First-principles data

r2SCAN meta-GGA predicts that Al3VO7 (R3m, rhombohedral) (at the lattice parameters of Ga3VO7) has a mh* (harmonic average over directions) of 2.307 mₑ.